Calculations on an H atom (neighbours Ga at 1.60 Å (which has 3 O); nearest O at 2.73 and 2.73 Å) at an O vacancy holding one H (charge 0; as H on metal; the missing O was bonded to 3 Ga; nearest metals Ga at 1.7 Å, Ga at 1.9 Å, Ga at 2.3 Å, Zn at 3.4 Å and Zn at 3.7 Å) in amorphous oxide of Ga and Zn in the atomic ratio 1:2 with LAK on r2SCAN geometries (remark: not checked against measurements; a learned potential made the glass; it may ionize in a larger cell; this form is never the stable one in HSE06) yield an isotropic ¹H hyperfine coupling of 89 MHz, a principal ¹H hyperfine value (smallest in size) of 83.0 MHz, a principal ¹H hyperfine value (middle in size) of 85.0 MHz and a principal ¹H hyperfine value (largest in size) of 100 MHz.
Calculations on the polar Pca2₁ phase of HfO₂ with 6.25 cat.% In and compensating vacancies on 1.56% of O sites (film orientation (001), biaxial strain +2%, one Hf₃₀In₂O₆₃ SQS, switching path: uniform, via Pbcm, oxygen through the cation planes) with LDA (remark: the same calculation in r2SCAN+rVV10 missed its lab check; real films switch at far lower fields) yield an intrinsic coercive field from the path's steepest slope (forward) of 19.3 MV/cm and an intrinsic coercive field from the path's steepest slope (backward) of 16.8 MV/cm.
Calculations on an O atom (neighbours In at 2.06 Å (which has 5 O), In at 2.10 Å (5 O), In at 2.15 Å (6 O)) in amorphous In-Zn oxide (In:Zn = 5:1) (defect-free, quenched sample 3) with r2SCAN ΔSCF (remark: not checked against measurements; a learned potential made the glass) yield a core-level O 1s binding-energy shift (relative to its element's mean in the defect-free film) of -0.10 eV.
Calculations on monoclinic ZrO₂, space group P21/c, doped with lanthanum (6.25% of cation sites) and containing 1.56% compensating oxygen vacancies (lattice-matched to the polar phase's (001) plane under +3% biaxial strain, own minimum-energy orientation, cation disorder from a single Zr₃₀La₂O₆₃ SQS) with r2SCAN+rVV10 (remark: not checked against measurements) yield an energy relative to the polar Pca21 film of -64.1 meV per formula unit.
With rev-vdW-DF2, we obtain for the reaction CCHC(CC)CC* → CCHCCC* + C2* on Al/Ru-terminated RuAl(110) a C-C distance in the transition state (breaking bond) of 2.29 Å, a magnitude of the transition state's imaginary frequency (rigid slab) of 345 cm-1, a net Bader charge on the adsorbate in the transition state of -3.16 e and a zero-point correction to the forward barrier of -0.07 eV.
With LAK on r2SCAN geometries, we obtain for a Ga atom (neighbours O at 1.79, 1.83, 1.85 and 1.90 Å; nearest metal Ga at 2.89 Å; 3.77 Å from the defect) at an O vacancy holding one H (charge 0; as H on metal; the missing O was bonded to 1 In and 2 Ga; nearest metals Ga at 1.7 Å, In at 1.9 Å, Ga at 2.3 Å, Ga at 3.3 Å and In at 3.4 Å) in amorphous oxide of In and Ga in the atomic ratio 1:5 (remark: not checked against measurements; a learned potential made the glass; the isotropic part lacks core polarization; this form is never the stable one in HSE06) an isotropic ⁶⁹Ga hyperfine coupling of 74.6 MHz, a principal ⁶⁹Ga hyperfine value (smallest in size) of 70.9 MHz, a principal ⁶⁹Ga hyperfine value (middle in size) of 71.8 MHz and a principal ⁶⁹Ga hyperfine value (largest in size) of 81.2 MHz.
With PBEsol (partly with r2SCAN force constants) + T-matrix and Boltzmann transport, we obtain for a Pt-on-Ga substitution in ZnInGaO₄ (IGZO) [R3m, rhombohedral] (ordered model, charge q = 0, spin moment 1 μB per defect, n_def = 1×10²⁰ cm⁻³) (remark: the same calculation in r2SCAN missed its lab check; leaves out scattering by the defect's spin or reorientation; the real, disordered material conducts heat much less well) a mean phonon-defect scattering rate from the force-constant change alone (0.5 THz) of 0.095 ns⁻¹, a mean phonon-defect scattering rate from the force-constant change alone (1 THz) of 2.0 ns⁻¹, a mean phonon-defect scattering rate from the force-constant change alone (1.5 THz) of 21 ns⁻¹, a mean phonon-defect scattering rate from the force-constant change alone (2 THz) of 93 ns⁻¹, a mean phonon-defect scattering rate from the force-constant change alone (3 THz) of 53 ns⁻¹ and a mean phonon-defect scattering rate from the force-constant change alone (4 THz) of 46 ns⁻¹.
With r2SCAN+rVV10//rev-vdW-DF2, we obtain for cyclic C(C)CHCHCHCH adsorbed on the Rh(100) surface (remark: the same calculation in rev-vdW-DF2 missed its lab check) a formation energy (against CH4(g) and H2(g)) of 5.61 eV.
Calculations on the removal of one surface atom as AlCl3(g) on AlN(0001) surface precovered with 3/4 ML NH₂ and 1/4 ML NH₃ atop Al, with 4.0 HCl per nm² then adsorbed (A = 1.00 nm² per surface cell) with RPBE//r2SCAN+rVV10 (remark: not checked against measurements; an upper bound; the polar slab has an unscreened field) yield a removal energy (at the easiest site found, with any ligands taken from the surface) of 4.84 eV.
With B3LYP-D4/C-PCM, we obtain for the first intermediate in the aqueous cleavage of the Si-N bond of Si(OSiH3)(NH2)2-NHSiH3 (a cluster model of silicon oxynitride) by H2PO4⁻ (3 further explicit waters, etchant at 1 mol/L, associative path; at this point: adduct) a Si-N distance (bond to the leaving group) of 1.733 Å.
Calculations on a Zn atom (with a share of the trapped electrons; neighbours O at 2.02, 2.02 and 2.03 Å; nearest metal Ga at 2.43 Å; 2.66 Å from the defect) at interstitial H (charge -1; as a hydroxyl; nearest metals Ga at 2.3 Å, Ga at 2.4 Å, Ga at 2.6 Å, Zn at 2.7 Å and Ga at 3.1 Å) in amorphous oxide of Ga and Zn in the atomic ratio 5:1 with HSE06 on r2SCAN geometries (remark: such values missed their lab check; a learned potential made the glass; metals trap two of the electrons) yield a quadrupole coupling C_Q of ⁶⁷Zn of -22.2 MHz and a field-gradient asymmetry η of 0.19.
With ωB97M-V/SMD//B3LYP-D4 with 12 explicit outer waters and a learned potential's vibrations, we obtain for the aqueous conversion of [TiO(C3H4O3)(OH)2]²⁻ (trigonal bipyramidal, singlet, ligand bound by 1 alcohol O and 1 carboxyl O) to [Ti(C3H4O3)(OH)4]²⁻ (octahedral, singlet, ligand bound by 1 alcohol O and 1 carboxyl O) (balanced by liquid water; ligand, in any protonation state: L-lactate) (remark: not checked against measurements; unsure by about 10 kJ/mol) a standard Gibbs energy change at 25 °C of 10.0 kJ/mol.
With r2SCAN, we obtain for an O atom (bonded to 3 Ga; 3.08 Å from the defect) at an O vacancy (charge 0; the missing O was bonded to 3 Ga; nearest metals Ga at 1.5 Å, Ga at 1.7 Å, Ga at 2.5 Å, Ga at 3.3 Å and Ga at 3.5 Å) in amorphous 1:4:1 indium-gallium-zinc oxide (remark: not checked against measurements; a learned potential made the glass; with the core hole its sign may differ) an initial-state O 1s binding-energy shift (relative to its element's mean in the defect-free film) of -0.34 eV and an initial-state O 1s binding-energy shift (relative to the same atom without the defect) of -0.17 eV.
With PBEsol, we obtain for θ-CuAl₂(001) (Al-terminated)/WC-type TaN(0001) (Ta-terminated) CSL interface with Cl in place of Cu (Γ = 1/1.08 atoms/nm², 3:15 interface supercell, twisted by 15°, TaN lattice strained 0.1% and -3.7%) (remark: the same calculation in r2SCAN missed its lab check; an idealized interface, with no sites tried inside the TaN; a lower, rearranged form isn't counted; may depend strongly on the coverage; the conductor would break within itself first; the fracture surfaces are metastable) a Rice-Wang change in the work of separation per solute atom (negative if embrittling) (solute on the CuAl2 fracture surface) of -1.92 eV.
With r2SCAN, we obtain for an O atom (bonded to 3 In and 1 Zn; 3.33 Å from the defect) at an O vacancy holding two H (charge +2; as one H on metal and a hydroxyl; the missing O was bonded to 3 In and 1 Ga; nearest metals Ga at 1.8 Å, In at 2.2 Å, In at 2.5 Å, In at 2.8 Å and In at 3.6 Å) in amorphous 10:1:1 indium-gallium-zinc oxide (remark: not checked against measurements; a learned potential made the glass; includes a lasting rearrangement of the glass; without the cell's charged background, about 0.2 eV higher per unit of positive charge; with the core hole its sign may differ) an initial-state O 1s binding-energy shift (relative to its element's mean in the defect-free film) of 0.08 eV and an initial-state O 1s binding-energy shift (relative to the same atom without the defect) of -0.18 eV.
With PBEsol ΔSCF on r2SCAN geometries, we obtain for C on O's site next to Ti on Hf's site in monoclinic HfO2 [P21/c] (charge -2, on the O site with 4 Hf at 2.14 to 2.25 Å, atom: C with 1 Ti at 1.91 Å and 3 Hf at 2.17 to 2.21 Å, part of the defect) (remark: such values missed their lab check) a core-level C 1s binding-energy shift (relative to interstitial C at charge +4) of -11.17 eV.
Calculations on an O atom (bonded to 2 Al at 1.70 to 1.81 Å with an angle of 156°; 4.7 Å from the defect's centre; 3.7 Å into the amorphous Al2O3 from the other interface) at an O vacancy (charge 0; 5.2 Å into the amorphous Al2O3 from the interface) in a stack of amorphous InGa₃Zn₂O₈ with an amorphous Al₂O₃ overlayer with r2SCAN ΔSCF on HSE06 geometries (remark: atoms' shifts narrowly missed their lab check; one small model of the interface) yield a core-level O 1s binding-energy shift (relative to the mean line inside the amorphous Al2O3 without the defect) of -1.47 eV.
Calculations on the gas-phase dissociative ionization e⁻ + Ge(NMe2)3 → Ge(NMe2)2 + NMe2⁺ (rearranged) + 2 e⁻ with PBE0-D3(BJ)//ωB97X-D3(BJ) (remark: not checked against measurements) yield a thermochemical threshold energy at 0 K of 6.95 eV.
Calculations on the Ge-C pair (Ge_Al–C_Al) in corundum (aluminum(III) oxide) (charge -1, spin 1/2, about C3 symmetry, nucleus: Al with 6 O at 1.84 to 1.98 Å, 3.1 Å from the atom with the most spin, mean of 3 alike) with HSE06 (remark: this charge is never the stable one) yield a quadrupole coupling eQVzz/h of ²⁷Al of 3.93 MHz, a field-gradient asymmetry η of 0.61 and a net spin on the atom (in its Voronoi cell) of 0.002 electrons.
With PBEsol, we obtain for amorphous W48B12N40 (melt-quenched) (remark: some light atoms bonded to each other; not fully relaxed; a learned potential made the glass) a shortest distance from B to the nearest B of 1.67 Å, a shortest distance from B to the nearest N of 1.41 Å, a shortest distance from B to the nearest W of 2.10 Å, a shortest distance from N to the nearest N of 2.35 Å, a shortest distance from N to the nearest W of 1.77 Å and a shortest distance from W to the nearest W of 2.52 Å.
With PBEsol on r2SCAN geometries, we obtain for Ga on V's site in V2N [P-31m] (rich limits set by the pure elements or spontaneous vacancies, ignoring other compounds) (remark: not checked against measurements) a solution energy (V-rich, Ga from bulk Ga) of 2.68 eV and a solution energy (N-rich, Ga from bulk Ga) of 0.99 eV.
Calculations on HCOOH adsorbed on Mo(110) precovered with 1.1 PhMe per nm² (lateral cell area: 1.75 nm²) with rev-vdW-DF2 yield a shortest bond from adsorbate O to surface Mo of 2.15 Å, a shortest bond from adsorbate C to surface Mo of 2.20 Å, a longest O-C bond length within the adsorbate of 1.48 Å, a C-H bond length within the adsorbate of 1.10 Å and a O-H bond length within the adsorbate of 0.98 Å.
With HSE06, we obtain for a Pt-on-In substitution in ZB indium monophosphide (charge +1, spin 1, about Cs symmetry, nucleus: Pt with 4 P at 2.32 to 2.36 Å, part of the defect and with the most spin) (remark: transition-metal guests' couplings missed their lab check; the ground state is unsure; much of the isotropic part may be the PAW potential's error; the orbital term is left out, and may be large) a principal ¹⁹⁵Pt hyperfine value (smallest in size) of -418 MHz, a principal ¹⁹⁵Pt hyperfine value (middle in size) of -501 MHz, a principal ¹⁹⁵Pt hyperfine value (largest in size) of -743 MHz and a core-polarization part of the isotropic ¹⁹⁵Pt hyperfine coupling of -422 MHz.
With optB86b-vdW on r2SCAN geometries, we obtain for vacancy-mediated migration of Ca in TiB₂ (titanium diboride) [P6/mmm, hexagonal] (on the Ti sublattice, in a pair with one Ti vacancy) (remark: the same calculation in r2SCAN missed its lab check; may not be converged with the cell's size) an activation energy of diffusion at a fixed vacancy concentration of 5.99 eV.
Calculations on wurtzite Al0.67Sc0.33N with Ca on 4.17% of the cation sites and Hf on 4.17% of the cation sites (stress-free, one quasi-random Al28Sc16Hf2Ca2N48 cell, single domain) with r2SCAN+rVV10 (remark: not checked against measurements) yield an elastic constant C11 of 285 GPa, an elastic constant C12 of 149 GPa, an elastic constant C13 of 134 GPa, an elastic constant C33 of 190 GPa and an elastic constant C44 of 97 GPa.
Calculations on an O vacancy near the interface in ZrO₂/SiO₂/Si(001) (a-SiO₂, 2.7 Å from interface 3, the 2nd SiO₂/ZrO₂ interface, 1 Si + 1 Zr nearest neighbours) with HSE06 (remark: one site in one model; this method missed its lab check) yield a transition level above valence band of Si (+1/0) of 0.42 eV, a transition level below conduction band of Si (+1/0) of 0.70 eV, a transition level above valence band of amorphous ZrO2 (+1/0) of 3.72 eV, a transition level below conduction band of amorphous ZrO2 (+1/0) of 1.34 eV, a transition level above valence band of amorphous SiO2 (+1/0) of 4.23 eV and a transition level below conduction band of amorphous SiO2 (+1/0) of 3.24 eV.
With RPBE on r2SCAN geometries, we obtain for vacancy-mediated migration of Bi in Ti₂N (dititanium nitride) [P4₂/mnm, tetragonal] (on the Ti sublattice, in a pair with one Ti vacancy) (remark: the same calculation in r2SCAN missed its lab check) an activation energy of diffusion at a fixed vacancy concentration of 0.32 eV.
Calculations on the gas-phase ion-pair formation e⁻ + SnCl2(NEtMe) → SnCl(NEtMe)⁺ + Cl⁻ + e⁻ with CCSD(T)//ωB97X-D3(BJ) (remark: not checked against measurements) yield a thermochemical threshold energy at 0 K of 6.50 eV.
With rev-vdW-DF2, we obtain for the band of the symmetric Sn-Cl stretch of Cl bonded to Sn (mixed with the motion of the slab's own bonds; 2 modes per cell) at the reacting site after the step SnCl4(g) → SnCl3* + Cl* (at two bonded surface atoms (bare Si and bare Si)) on Si(110) with adsorbed H covering the rest of the surface (A_cell = 1.3 nm²) (remark: not checked against measurements; the product may have lower forms; less sure, as it couples to atoms that were held) an infrared intensity (per cell, field normal to the surface) of 14 km/mol.
Calculations on In₂O₃ (cubic, Ia-3) with a substitutional S content of 9.5×10²⁰/cm³ (2.08% of O lattice sites) (without spin-orbit coupling, periodic arrangement of neutral dopant atoms, undoped bulk r2SCAN cell dimensions) with HSE06 on r2SCAN geometries (remark: not checked against measurements) yield a dopant scattering potential for electrons (rms matrix element times cell volume, between states 0.62 Å⁻¹ apart and 1.21 eV from the band edge) of 28 eV Å³.
Calculations on the reaction SiH3Cl* → SiH2Cl* + H* on Si-terminated MnP-type RhSi(011) (axes b < a < c) precovered with 4.4 CH2CHCH2 per nm² (lateral cell area: 1.58 nm²) with harmonic transition-state theory on r2SCAN+rVV10//rev-vdW-DF2 (remark: the same calculation in rev-vdW-DF2 missed its lab check on clean surfaces' barriers; an adsorbed state may be short-lived; the layer rearranges into a higher form than its reference, and a lower one may exist; DFT didn't follow the whole path) yield a log10 of the forward rate constant in s⁻¹ (200 °C) of 3.7, a log10 of the forward rate constant in s⁻¹ (300 °C) of 5.0 and a log10 of the forward rate constant in s⁻¹ (400 °C) of 5.9.
Calculations on B bound to the Si vacancy in Ni₂Si (dinickel silicide) [Pnma, orthorhombic] (nearest neighbors of B: 9 Ni) with r2SCAN (remark: rough, from a coarse k-mesh) yield a relaxation volume of -5.3 Å³.